DFT results

formula	case	functional	remark	dissolution energy with respect to a free Sn atom [eV]
interstitial Sn in amorphous Si3N4	net charge +4, Fermi energy at midgap, cell average over ground-state sites	HSE06 on r2SCAN geometries	not checked against measurements; a learned potential made the glass; charge or spin leaves the guest in some cells; an electronic state is unsure; the guest binds to a flaw of the glass in some cells; this method may prefer other sites	3.25